DD-PBE0 + transition-state theory with r2SCAN prefactors run on missing oxygen atom in an amorphous InGaZnO4 network quenched at 270 K/ps, average over samples (remark: a learned potential made the glass; not checked against measurements) finished: log10 defect diffusivity (cm²/s), 100 °C, EF at conduction band minimum, trapping at q = 0 = -28.4, log10 defect diffusivity (cm²/s), 200 °C, EF at conduction band minimum, trapping at q = 0 = -22.5, log10 defect diffusivity (cm²/s), 300 °C, EF at conduction band minimum, trapping at q = 0 = -18.6, log10 defect diffusivity (cm²/s), 400 °C, EF at conduction band minimum, trapping at q = 0 = -15.9
r2SCAN + transition-state theory run on vacant O site in amorphous In–Ga–Zn oxide (In:Ga:Zn = 3:2:1), model 4 (174 atoms/cell) (remark: a learned potential made the glass; not checked against measurements; corrected for the glass's own relaxation; a lower path may be missing) finished: log10(D [cm²/s]) (q = +2, T = 100 °C) = -20.9, log10(D [cm²/s]) (q = +2, T = 200 °C) = -16.8, log10(D [cm²/s]) (q = +2, T = 300 °C) = -14.1, log10(D [cm²/s]) (q = +2, T = 400 °C) = -12.3
HSE06 (relaxed in HSE06) + transition-state theory with r2SCAN prefactors run on H_i defect in amorphous Ga-Zn oxide, cation ratio Ga:Zn = 1:5, model 5 (150 atoms/cell) (remark: a learned potential made the glass; the activation energy is too high, to judge by measurements) finished: log10(D [cm²/s]) (q = +1, T = 100 °C) = -18.2, log10(D [cm²/s]) (q = +1, T = 200 °C) = -14.3, log10(D [cm²/s]) (q = +1, T = 300 °C) = -11.8, log10(D [cm²/s]) (q = +1, T = 400 °C) = -10.1
HSE06 (relaxed in HSE06) + transition-state theory with r2SCAN prefactors run on interstitial H in amorphous In-Ga oxide (In:Ga = 1:5), 180-atom sample no. 8 (remark: a learned potential made the glass; the activation energy is too high, to judge by measurements) finished: log10 defect diffusivity (cm²/s), 100 °C, EF at conduction band minimum, trapping at q = -1 = -18.3, log10 defect diffusivity (cm²/s), 200 °C, EF at conduction band minimum, trapping at q = -1 = -14.5, log10 defect diffusivity (cm²/s), 300 °C, EF at conduction band minimum, trapping at q = -1 = -12.1, log10 defect diffusivity (cm²/s), 400 °C, EF at conduction band minimum, trapping at q = -1 = -10.5